r²SCAN gives Ac1 H1 S1 [No. 194] (at 300 K) a frequency below which heat is carried (50%) of 67 cm-1 and a frequency below which heat is carried (90%) of 120 cm-1. r²SCAN predicts that Ba2 Ga1 O5 Sc1 [No. 74] (at 300 K) has a frequency below which heat is carried (50%) of 58 cm-1 and a frequency below which heat is carried (90%) of 303 cm-1. r²SCAN predicts that Li1 Nd1 O12 P4 [No. 15] (at 600 K) has a frequency below which heat is carried (50%) of 53 cm-1 and a frequency below which heat is carried (90%) of 493 cm-1. r²SCAN predicts that FePS [P21/c] (at 300 K) has a frequency below which heat is carried (50%) of 178 cm-1 and a frequency below which heat is carried (90%) of 289 cm-1. r²SCAN predicts that phenakite-type Li2BeF4 (at 300 K) has a frequency below which heat is carried (50%) of 55 cm-1 and a frequency below which heat is carried (90%) of 156 cm-1. r²SCAN predicts that MnGa2Se2S2 [P1] (at 300 K) has a frequency below which heat is carried (50%) of 40 cm-1 and a frequency below which heat is carried (90%) of 71 cm-1. r²SCAN predicts that Ca5 Ga2 N4 [No. 64] (at 300 K) has a frequency below which heat is carried (50%) of 60 cm-1 and a frequency below which heat is carried (90%) of 175 cm-1. r2SCAN+rVV10 gives PdSeO3 [P21/m] (at 300 K) a frequency below which heat is carried (50%) of 51 cm-1 and a frequency below which heat is carried (90%) of 186 cm-1. r²SCAN gives L12 Cu3Al (at 600 K) a frequency below which heat is carried (50%) of 89 cm-1 and a frequency below which heat is carried (90%) of 159 cm-1. r2SCAN+U predicts that B7 Fe3 O14 [No. 9] (at 600 K) has a frequency below which heat is carried (50%) of 79 cm-1 and a frequency below which heat is carried (90%) of 236 cm-1. r²SCAN gives O6 Rh1 Y3 [No. 148] (at 300 K) a frequency below which heat is carried (50%) of 63 cm-1 and a frequency below which heat is carried (90%) of 164 cm-1. r²SCAN gives B3 K1 O9 Zn4 [No. 13] (at 300 K) a frequency below which heat is carried (50%) of 45 cm-1 and a frequency below which heat is carried (90%) of 166 cm-1.